Calculations on a-In-Ga-Sn-O (In:Ga:Sn = 4:1:1) containing an H_i defect (155-atom cell, configuration 5, Fermi energy at the conduction band edge, ½H2 reference) with HSE06 (remark: a learned potential made the glass; the activation energy is too high, to judge by measurements on In-Ga-Zn oxides) yield a formation plus migration energy for long-range diffusion, from the lowest-energy site, charge state +1 of -0.19 eV. Calculations on H at an interstitial site in low-density amorphous InGaZnO4, ρ = 4.75 g cm⁻³ (168-atom cell, configuration 8, Fermi energy at the conduction band edge, ½H2 reference) with r2SCAN (remark: a learned potential made the glass; the activation energy is too high, to judge by measurements) yield a formation plus migration energy for long-range diffusion, from the lowest-energy site, charge state +1 of 0.29 eV. Calculations on interstitial H in amorphous In-Ga oxide (In:Ga = 1:2) (180-atom sample no. 2, Fermi level at the conduction band minimum, against ½H2) with r2SCAN (remark: a learned potential made the glass; the activation energy is too high, to judge by measurements) yield a formation plus migration energy for long-range diffusion, from the lowest-energy site, charge state +1 of 0.28 eV. Calculations on interstitial H in amorphous In-W oxide (In:W = 14:1) (156-atom sample no. 4, Fermi level at the conduction band minimum, against ½H2) with HSE06 (remark: a learned potential made the glass; the activation energy is too high, to judge by measurements on In-Ga-Zn oxides) yield a formation plus migration energy for long-range diffusion, from the lowest-energy site, charge state +1 of -0.33 eV. Calculations on hydrogen interstitial (H_i) in amorphous In-Sn oxide with In:Sn = 5:1 (mean over samples, Fermi level at the conduction band minimum, against ½H2) with DD-PBE0 (remark: a learned potential made the glass; the activation energy is too high, to judge by measurements on In-Ga-Zn oxides) yield a formation plus migration energy for long-range diffusion, from the lowest-energy site, charge state +1 of -0.10 eV. With r2SCAN, we obtain for hydrogen interstitial (H_i) in amorphous Sn-Zn oxide with Sn:Zn = 1:2 (mean over samples, Fermi level at the conduction band minimum, against ½H2) (remark: a learned potential made the glass; the activation energy is too high, to judge by measurements on In-Ga-Zn oxides) a formation plus migration energy for long-range diffusion, from the lowest-energy site, charge state +1 of -0.07 eV. Calculations on interstitial H in amorphous In-Ga-Zn oxide (In:Ga:Zn = 5:1:3) (168-atom sample no. 4, Fermi level at the conduction band minimum, against ½H2) with HSE06 (remark: a learned potential made the glass; the activation energy is too high, to judge by measurements) yield a formation plus migration energy for long-range diffusion, from the lowest-energy site, charge state +1 of -0.16 eV. Calculations on hydrogen interstitial (H_i) in amorphous In-Mg oxide with In:Mg = 5:1 (145-atom cell, configuration 6, Fermi energy at the conduction band edge, ½H2 reference) with r2SCAN (remark: a learned potential made the glass; the activation energy is too high, to judge by measurements on In-Ga-Zn oxides) yield a formation plus migration energy for long-range diffusion, from the lowest-energy site, charge state +1 of -0.22 eV.